Simulation summary

Nb$_4$CrN$_5$(100) [I4/m, tetragonal] (film 13.7 angstroms in thickness) was studied in DFT (r2SCAN), where its magnetic moment equals 0.32 μB per atom. Within DFT (PBEsol), the (11-20) surface of AgMnSe2 [R3m] (7.3 Å film) (remark: not the ground state) is found to have a magnetic moment of 1.00 μB per atom. Within hybrid DFT (HSE06), a (110) film of Ir$_2$CoZn (ca. 8 Å thick, outermost cobalt exchanged for nickel) is found to have a magnetic moment of 0.50 μB per atom. Within DFT (PBEsol), Mn$_4$AlSnC$_2$(11-20) [P-6m2, hexagonal] (film 5.9 angstroms in thickness) (remark: not the ground state) is found to have a magnetic moment of 1.03 μB per atom.